First-principles data

Calculations on the aqueous conversion of [Cu(C6H5O7)(H2O)3]⁻ (octahedral, doublet, ligand bound by 1 alcohol OH and 2 carboxyl O, protonated at coordinated alcohol O) to [Cu(C6H5O7)(H2O)4]⁻ (octahedral, doublet, ligand bound by 1 alcohol OH and 1 carboxyl O, protonated at coordinated alcohol O) (balanced by liquid water; ligand, in any protonation state: citrate) with r2SCAN-D4/SMD//B3LYP-D4 with no outer waters (remark: not checked against measurements) yield a standard Gibbs energy change at 25 °C of 17.1 kJ/mol.
With PBE0-D3(BJ)/SMD//B3LYP-D4 with no outer waters, we obtain for the aqueous conversion of [Ce(OH)2(H2O)5]⁺ (distorted capped trigonal prismatic, doublet) to [Ce(OH)2(H2O)4]⁺ (octahedral, doublet) (any H2O consumed or released counted as liquid water) (remark: not checked against measurements) a standard Gibbs energy change at 25 °C of -7.2 kJ/mol.
With LC-ωPBE-D3(BJ)/SMD//B3LYP-D4 with no outer waters, we obtain for the aqueous conversion of [InBr(H2O)5]²⁺ (octahedral, singlet) to [InBr(H2O)6]²⁺ (pentagonal bipyramidal, singlet) (any H2O consumed or released counted as liquid water) (remark: not checked against measurements) a standard Gibbs energy change at 25 °C of 24.4 kJ/mol.
With LC-ωPBE-D3(BJ)/SMD//B3LYP-D4 with no outer waters, we obtain for the aqueous conversion of [CdF2(H2O)4] (distorted octahedral, singlet) to [CdF2(H2O)2] (tetrahedral, singlet) (balanced by liquid water) (remark: not checked against measurements) a standard Gibbs energy change at 25 °C of -8.3 kJ/mol.
With LC-ωPBE-D3(BJ)/SMD//B3LYP-D4 with no outer waters, we obtain for the aqueous conversion of [B(H3SiO4)(OH)3]⁻ (tetrahedral, singlet, ligand bound by 1 O, protonated at O ×3) to [BO(H3SiO4)(OH)]⁻ (trigonal planar, singlet, ligand bound by 1 O, protonated at O ×3) (balanced by liquid water; ligand, in any protonation state: silicate) (remark: not checked against measurements) a standard Gibbs energy change at 25 °C of 12.7 kJ/mol.
With r2SCAN-D4/SMD//B3LYP-D4 with no outer waters, we obtain for the conversion of singlet octahedral [AlF3(H2O)3] to singlet trigonal bipyramidal [AlF3(H2O)2] in aqueous solution (any H2O consumed or released counted as liquid water) (remark: not checked against measurements) a standard Gibbs energy change at 25 °C of 4.2 kJ/mol.
With PBE0-D3(BJ)/SMD//B3LYP-D4 with no outer waters, we obtain for the aqueous conversion of [Cu(CHO2)(H2O)2] (distorted T-shaped, singlet, ligand bound by 1 carboxyl O) to [Cu(CHO2)(H2O)] (linear, singlet, ligand bound by 1 carboxyl O) (balanced by liquid water; ligand, in any protonation state: formate) (remark: not checked against measurements) a standard Gibbs energy change at 25 °C of -7.3 kJ/mol.
Calculations on the aqueous conversion of [Ce(H2PO4)(H2O)8]³⁺ (tricapped trigonal prismatic, singlet, ligand bound by 1 phosphoryl O, protonated at phosphoryl O ×2) to [Ce(H2PO4)(H2O)7]³⁺ (square antiprismatic, singlet, ligand bound by 1 phosphoryl O, protonated at phosphoryl O ×2) (balanced by liquid water; ligand, in any protonation state: phosphate) with PBE0-D3(BJ)/SMD//B3LYP-D4 with no outer waters (remark: not checked against measurements) yield a standard Gibbs energy change at 25 °C of -9.1 kJ/mol.